DFT results

With r²SCAN, we obtain for a dilute Cu solute in Ti3SiN2 (space group P63/mmc) (remark: it replaces Si) a solution energy referenced to the solute chemical potential at saturation of 0.20 eV and a solute misfit volume of 0.9 Å³ per solute atom. With r²SCAN, we obtain for Y3CoAlS7 (space group P63) an atomic volume of 20.4 Å³/atom. Calculations on O on As's site in K3Ag3As2 (space group R-3m) (in the growth that favours it most) with r²SCAN+rVV10 with HSE06 band edges yield a formation energy at the VBM for charge state +1 of 1.22 eV, a formation energy at the VBM for charge state 0 of 2.77 eV, a formation energy at the VBM for charge state -1 of 4.06 eV and a formation energy at the VBM for charge state -2 of 6.51 eV. With r²SCAN+rVV10 with HSE06 band edges, we obtain for arsenic on the indium site (AsIn) in chalcopyrite-ordered In0.5Ga0.5As a PL band width W(300 K) for hole capture by the 0 state of 0.19 eV.